Calculated properties

[r2SCAN+rVV10] Sr2ScGaO5 (Ima2): ΔHf = -3.1 eV/atom
[r²SCAN] ZrTi2N4 (Cmcm): ΔHf = -1.7 eV/atom
[r²SCAN] V11Al4 (P4_2/mnm): ΔHf = -0.2 eV/atom
[r²SCAN] antiperovskite Ca3PbO: ΔHf = -1.8 eV/atom
[r²SCAN] CuSn2As3 (Cc): ΔHf = -0.1 eV/atom
[r2SCAN0] Rb16CuHg7F32 (Pmmm): ΔHf = -2.5 eV/atom
[r²SCAN] KIn7Nb8F48 (R-3): ΔHf = -3.1 eV/atom
[r²SCAN] Be15InSi16As32 (I-4): ΔHf = -0.3 eV/atom